Computed values

## trigonal GeB2O5 in No. 154
HSE06 results
calculated least direct gap: 7.17 eV

## hexagonal LiH (lithium hydride) in No. 194
r2SCAN results
density: 0.70 g/cm³
energy above competing phases: 23 meV/atom
measured: LiH (Fm-3m): density 0.77 g/cm³ (293 K, approximate)

## tetragonal AgZn2InS4 in No. 121
r2SCAN, of the electrons alone, at long wavelengths results
refractive index: 2.450
birefringence: 0.026

## monoclinic CaSiN2 (calcium silicon nitride) in No. 9
r2SCAN+rVV10 results
density: 3.30 g/cm³
energy above competing phases: 7 meV/atom
cohesive energy: 5.65 eV/atom

## AgTmTe2 in P-3m1
AMSET in r2SCAN with spin-orbit coupling results
Seebeck coefficient with 10¹⁹ holes per cm³ at 300 K by AMSET: 140 μV/K

## La2ZnO2S2 in P42/nmc, temperature: 300
Boltzmann equation in PET-MAD, on a structure that the potential relaxed and DFT didn't results
share of the lattice thermal conductivity that is tunnelling between modes at 300 K by the Boltzmann equation in a learned potential: 2 %
share of the heat-carrying phonons' scattering that is by four-phonon collisions at 300 K by the Boltzmann equation in a learned potential: 5 %
free path beyond which half of the heat is carried at 300 K by the Boltzmann equation in a learned potential: 19.6 nm

## tetragonal AgAu2 in No. 139, wavelength: 633, thickness: 10
r2SCAN results
least plasma energy over polarisations: 7.84 eV
ratio of the second-greatest to the greatest of the three principal plasma energies: 1
reflectance at 633 nm: 93 %
plasmonic quality −ε1/ε2 at 633 nm: 6.67
lightness L*: 91
redness a*: 1

## triclinic PbHg2I6 in No. 1
r2SCAN+rVV10 results
volume: 41 Å³ per atom

## MnGeAs2 in I-42d
r2SCAN, averaged at 300 K results
mean hole mass: 0.99 mₑ

## tetragonal KNaAu2H6 in No. 129
an independent-particle absorption spectrum (r2SCAN, shifted to HSE06's gap) results
remark: by direct transitions alone, 0.05 eV above the indirect gap
photon energy at which absorption reaches 1 per μm: 1.61 eV

## L12 Zr3Al
linear response in PBEsol results
electron-phonon coupling λ: 0.41

## rhombohedral ZnSi(BO3)2 in No. 148
HSE06 results
calculated least direct gap: 7.29 eV
density: 4.25 g/cm³
energy above competing phases: 125 meV/atom

## LiSr2CuP2 in Pmmn
r2SCAN results
density: 3.97 g/cm³
energy above competing phases: 17 meV/atom
cohesive energy: 3.68 eV/atom

## rhombohedral Li4BaP2 in No. 166
HSE06 results
calculated least direct gap: 2.00 eV

## monoclinic Rb2(IO3)(NO3) in No. 7
r2SCAN+rVV10 results
volume: 17 Å³ per atom

## Li2PdCl4 in C2/m
r2SCAN results
density: 3.05 g/cm³
energy above competing phases: 30 meV/atom
cohesive energy: 3.22 eV/atom

## triclinic Zn3PoBr4 in No. 1
r2SCAN with spin-orbit coupling results
spin splitting at the valence edge in r2SCAN: 73 meV
Rashba coefficient of the valence edge in r2SCAN: 0.56 eV Å
share of the valence edge's spins on one axis in r2SCAN: 79 %
overall share of the valence edge's spins on one axis in r2SCAN: 74 %
spin splitting at the conduction edge in r2SCAN: 56 meV

## orthorhombic RhPdGa in No. 62
r2SCAN results
width of the hyperbolic range of photon energy: 0.00 eV
chroma C*: 5
lightness L*: 82
redness a*: 1
yellowness b*: 5
least plasma energy over polarisations: 3.02 eV

## tetragonal AcAgBi2 in No. 129
r2SCAN results
resistivity at 300 K of a square wire 8 nm wide in r2SCAN: 49.3 μΩ cm

## LuZnGaO4 in P2/m
DD-r2SCANH with spin-orbit coupling results
excess of the least direct gap over the band gap by DD-r2SCANH: 0.23 eV

## ThPaTc2 in Fm-3m
r2SCAN results
energy of formation: -0.1 eV per atom

## rhombohedral PbMg(CO3)2 in No. 148
rev-vdW-DF2 results
calculated band gap: 4.2 eV

## RuAl2 in Fddd
r2SCAN+rVV10 results
net moment: 0.0 μB per atom

## cubic ZrRhP in No. 216
r2SCAN results
density: 7.06 g/cm³
energy above competing phases: 212 meV/atom
cohesive energy: 6.02 eV/atom

## cubic RbMgCl3 (rubidium magnesium chloride) in No. 221
time-dependent LDA results
main peak of electron energy loss by TDDFT: 22.3 eV

## orthorhombic La3GeN in No. 62
a learned potential, on a structure that the potential relaxed and DFT didn't results
volume by a learned potential, on a structure that it relaxed and DFT didn't: 25.03 Å³ per atom
formation energy by a learned potential, on a structure that it relaxed and DFT didn't: -0.979 eV per atom
energy above rivals by a learned potential, on a structure that it relaxed and DFT didn't: 18 meV per atom

## cubic Lu2IrPt in No. 225
linear response in PBEsol results
electron-phonon coupling λ: 0.24

## hexagonal Y7Pt3 in No. 186
PBEsol, from the Fermi surface results
mean plasma frequency: 1.52 eV

## orthorhombic Rb3ScP2 in No. 72
r2SCAN, averaged at 300 K results
mean hole mass: 0.92 mₑ

## orthorhombic Li2Pt2H3 in No. 47
phonons alone in r2SCAN, at 300 K results
mean free path of electrons at 300 K in r2SCAN: 29.8 nm

## vacancy-ordered double perovskite cesium zirconium chloride
the Bethe-Salpeter equation (on r2SCAN's bands) results
total oscillator strength of the first bright exciton: 1.18 per nm³
height of the lowest singlet exciton above the lowest triplet: 216.1 meV
binding energy of the lowest singlet exciton by the Bethe-Salpeter equation: 1.913 eV
height of the first bright exciton above the lowest singlet: 356 meV

## tetragonal AgLaOI2 in No. 129, temperature: 300
Boltzmann equation in PET-MAD, on a structure that the potential relaxed and DFT didn't results
free path beyond which half of the heat is carried at 300 K by the Boltzmann equation in a learned potential: 7.5 nm